stannite Cu2ZnGeSe4 (I-42m), +1.5% biaxial strain in the (001) plane / PET-OMAD-S (machine-learned potential) / ΔE vs. the undeformed cell 2.045 meV per atom / average in-plane stress (tensile positive) 1.037 GPa
MgO, +1.6% biaxial strain parallel to (111), zero out-of-plane strain / DFT-PBEsol / ΔE vs. the undeformed cell 5.956 meV per atom / average in-plane stress (tensile positive) 6.146 GPa